First-principles data

Formula, Symmetry, Case, Functional, Remark, Result
single potassium adatom on suspended monolayer MoSe2 (1H polytype) without defects, -, -, rev-vdW-DF2 on r2SCAN+rVV10 geometries, the same calculation in r2SCAN+rVV10 missed its lab check, "maximum binding energy over all sites, relative to the free atom (positive = bound) 1.27 eV; energy of the transition state for crossing the sheet, with the free atom as zero 6.42 eV"
reaction Al(C2H5)(Cp)* → Al(C2H5)* + (Cp)* on Al/Rh-terminated RhAl(110), -, -, harmonic transition-state theory on RPBE//rev-vdW-DF2, -, "log10(k_1/s⁻¹), forward step, T = 200 °C 11.4; log10(k_1/s⁻¹), forward step, T = 300 °C 11.8; log10(k_1/s⁻¹), forward step, T = 400 °C 12.1; log10 of the site-normalized backward rate constant in s⁻¹ at unit coverages, 300 °C 8.9"
tetragonal CuAl2, "I4/mcm, #140", "self-supporting film (orientation (110), thickness 0.57 nm), 5-atomic-layer slab with two Al-terminated surfaces, each cleaved 1.35 Å above the underlying Al layer, top side carrying an ordered O adlayer of 4.9 × 10¹⁴ atoms/cm²", PBEsol on rescaled r2SCAN geometries, this method missed its lab check on elements' work functions, mean work function φ (upper and lower surfaces) 4.94 eV
amorphous HfO2 with 6.7 OH per nm², -, "reaction [C4H9S]* + HfI4 → I* + [C4H9S]HfI3 at a full inhibitor layer of butanethiol (bound by BuSH + OH* → C4H9S* + H2O; 3.3 per nm²), 1.19 nm² cell", HSE06-D3(BJ)//r2SCAN+rVV10, not checked against measurements; in the adsorbed product the ligand only bridges to the surface; one patch of a glass that a learned potential made, "reaction energy with the products still adsorbed, referenced to the separated reactants -1.34 eV"
V_Se+V_Se pair on neighbouring sites spanning the layer of free-standing 1T-HfSe2 monolayer, -, -, rev-vdW-DF2, "a shallow level, mostly set by the cell's size; depends on the cell's size; such values missed their lab check", (+2/+1) charge transition level above the VBM 0.08 eV; (+2/+1) charge transition level below the CBM 0.48 eV; ε(+2/+1) − E_vac -5.61 eV; (+1/0) charge transition level above the VBM 0.40 eV; (+1/0) charge transition level below the CBM 0.17 eV; ε(+1/0) − E_vac -5.29 eV
WF6 over Ru(0001) partly covered by a (2×2) O adlayer of one-quarter monolayer in hcp threefold hollows, -, "not dissociated, surface concentration 0.99E14 cm-2", vdW-DF2, "not checked against measurements; partly dissociated, with a bond stretched by over 18%; a bond of the surface opens", "adsorption energy, defined as E(adsorbate/surface) − E(surface) − E(free adsorbate) -0.57 eV"
pristine W(110), -, "reaction Hf(NMe2)4 → C8H23HfN4* + H* (by C-H scission; Hf(NMe2)4 = tetrakis(dimethylamido)hafnium) at a full inhibitor layer of p-toluidine (bound by toluidine → C7H8N* + ½ H2; 2.0 per nm²), less one molecule per cell,, 1.48 nm² supercell, gas pressure 10 Pa", transition-state theory on rev-vdW-DF2//r2SCAN+rVV10, not checked against measurements; with estimated vibrations, "Arrhenius parameter E_a for the rate constant from the adsorbed state at 250 °C 0.33 eV; log10 of the first-order rate constant for reaction of the adsorbed species, in s⁻¹, at 250 °C 9.9; log10 of the rate constant of the reverse reaction in s⁻¹ at 250 °C -0.3; log10 of the reactive uptake coefficient at 250 °C -5.9"
adsorbed CH2NC on Si-terminated CoSi2(111), -, -, r2SCAN+rVV10//rev-vdW-DF2, the same calculation in rev-vdW-DF2 missed its lab check, "formation energy relative to CH4(g), NH3(g) and H2(g) 3.79 eV"